[OFR2] InGa2Sn (P4/mmm): enthalpy of formation = 0.12 eV per atom
[r2SCAN] ScAl2CNO (R-3m, no. 166): enthalpy of formation = -1.83 eV per atom
[TPSS] PdAu7 (Fm-3m, no. 225): enthalpy of formation = -0.04 eV per atom
[r2SCAN+D3(BJ)] Ba2SrAs2O8 (R-3m) (remark: doubtful: it includes the strain energy of another functional's geometry): enthalpy of formation = -2.56 eV per atom